DFT results

Compound  Space group  System  experiment  Theory  Remark  Result
hafnium nitride Hf<sub>4</sub>N<sub>3</sub>  R3m  (11-20) surface, film thickness 4.8 Å  -  DFT-PBE  -  mean density of states in a window of roughly ±0.2 eV centred on E<sub>F</sub> 0.681 states/eV per atom
wurtzite ZnO  P63mc  (10-10) surface, 8.4 Å film  electron affinity = 4.6 eV (single crystal, (10-10) face, sputtered and annealed, extrapolated to time zero after annealing, ARUPS)  DFT-r2SCAN  -  CBM depth below vacuum 4.5 eV
strontium titanium oxide Sr<sub>2</sub>TiO<sub>4</sub>  Fmmm  V<sub>Sr</sub><sup>0</sup>, -2% biaxial epitaxial strain on (110) (ordered-phase indexing), 35-atom simulation cell, elemental phases as reference  -  SCAN  doubtful: it includes the strain energy of another functional's geometry  E<sub>f</sub> 9.1 eV
(11-20)-oriented 4H-ZnS surface  -  film thickness 9.5 Å  -  DFT-PBE  doubtful: it includes the strain energy of another functional's geometry  surface energy 0.5 J/m2